[HSE06 hybrid DFT] cubic Sc2O3 (space group Ia-3), Mg on Sc's site next to Mg on Sc's site (remark: the host may rearrange around Mg_Sc–Mg_Sc(+1)): transition level above valence band (+1/0) = 0.68 eV, transition level below conduction band (+1/0) = 5.01 eV
[r2SCAN with HSE06 band edges] N2 O6 Sr1 (space group No. 205), S atom occupying an O lattice site (remark: further charges may be stable): transition level above valence band (+2/0) = 1.21 eV, transition level below conduction band (+2/0) = 4.67 eV
[r2SCAN with HSE06 band edges] SbP5O14 (space group Pnma), interstitial Sb (remark: further charges may be stable): transition level above valence band (+5/+3) = 1.47 eV, transition level below conduction band (+5/+3) = 4.86 eV, transition level above valence band (+3/+1) = 3.34 eV, transition level below conduction band (+3/+1) = 2.98 eV
[HSE06 hybrid DFT] Mg2Cd3TeS4 (space group I-4m2), Al on Mg's site: transition level above valence band (+1/0) = 1.73 eV, transition level below conduction band (+1/0) = 0.04 eV
[DD-RSH-CAM] Na3OCl (space group Pm-3m), interstitial Cl: transition level above valence band (+1/-1) = 2.65 eV, transition level below conduction band (+1/-1) = 3.33 eV
[r2SCAN with HSE06 band edges] Sr4O(SeO3)Se2 (space group Pm), S on O's site, site 1b at 0.67 0.5 0.33: transition level above valence band (+1/0) = 0.84 eV, transition level below conduction band (+1/0) = 2.51 eV
[HSE06 hybrid DFT] HfZrO4 (space group Pc), Sc on Hf's site next to Y on Zr's site, an ordered alloy (remark: the host may rearrange around Sc_Hf–Y_Zr(+2); the host may rearrange around Sc_Hf–Y_Zr(+1)): transition level above valence band (+2/+1) = 0.42 eV, transition level below conduction band (+2/+1) = 5.16 eV
[r2SCAN with HSE06 band edges] La2W2O9 (space group P-1), interstitial O: transition level above valence band (+3/+2) = 0.80 eV, transition level below conduction band (+3/+2) = 3.69 eV, transition level above valence band (+2/+1) = 1.16 eV, transition level below conduction band (+2/+1) = 3.33 eV, transition level above valence band (+1/0) = 1.37 eV, transition level below conduction band (+1/0) = 3.12 eV
[HSE06 hybrid DFT] OI-HfO2, Zr atom occupying a Hf lattice site: transition level above valence band (0/-1) = 5.68 eV, transition level below conduction band (0/-1) = 0.29 eV
[r2SCAN+rVV10 with HSE06 band edges] Ba5 Sb4 (space group No. 64), Sn atom occupying a Sb lattice site, 8f (0, 0.11, 0.61) (remark: further charges may be stable): transition level above valence band (0/-1) = 0.10 eV, transition level below conduction band (0/-1) = 0.63 eV
[DD-RSH-CAM] S1 Zn1 (space group No. 156), S vacancy defect, site 1a: 0 0 0.34: transition level above valence band (+2/0) = 1.86 eV, transition level below conduction band (+2/0) = 2.24 eV, transition level above valence band (0/-1) = 3.65 eV, transition level below conduction band (0/-1) = 0.44 eV, transition level above valence band (-1/-2) = 3.83 eV, transition level below conduction band (-1/-2) = 0.26 eV
[DD-RSH-CAM] O3 W1 (space group No. 57), O vacancy defect, 4d site at (0.5, 0.74, 0.25) (remark: further charges may be stable; The perfect crystal gains by a distortion that a defect or a carrier set off in another calculation, so it is probably unstable at 0 K, and these numbers are for the undistorted form): transition level above valence band (+2/+1) = 3.40 eV, transition level below conduction band (+2/+1) = 0.47 eV
[r2SCAN with HSE06 band edges] beta-SbO2 (space group C2/c), N on O's site, site 8f at 0.09 0.09 0.97: transition level above valence band (+1/0) = 0.31 eV, transition level below conduction band (+1/0) = 3.21 eV, transition level above valence band (0/-1) = 1.21 eV, transition level below conduction band (0/-1) = 2.30 eV
[DD-RSH-CAM] Mg5SeS4 (space group I4/mmm), S vacancy, site 4e at 0 0 0.1 (remark: further charges may be stable): transition level above valence band (+2/+1) = 2.58 eV, transition level below conduction band (+2/+1) = 1.53 eV, transition level above valence band (+1/0) = 2.91 eV, transition level below conduction band (+1/0) = 1.20 eV
[HSE06 hybrid DFT] B1 F2 K1 O1 (space group No. 14), Be atom occupying a B lattice site, crystallographic site 4e, x/a = 0.08, y/b = 0.15, z/c = 0.18: transition level above valence band (0/-1) = 2.15 eV, transition level below conduction band (0/-1) = 5.96 eV
[r2SCAN with HSE06 band edges] cubic Mg3P2, Mg interstitial (remark: further charges may be stable): transition level above valence band (+2/+1) = 2.08 eV, transition level below conduction band (+2/+1) = 0.16 eV, transition level above valence band (+1/0) = 2.20 eV, transition level below conduction band (+1/0) = 0.04 eV